Calculated properties

surface-bound CH3Cl on silicon-terminated CoSi2(111)
functional: rev-vdW-DF2
remark: this method missed its lab check on binding energies
harmonic free energy of adsorption at 10 Pa and 200 °C: 0.72 eV
harmonic free energy of adsorption at 10 Pa and 300 °C: 0.91 eV
harmonic free energy of adsorption at 10 Pa and 400 °C: 1.10 eV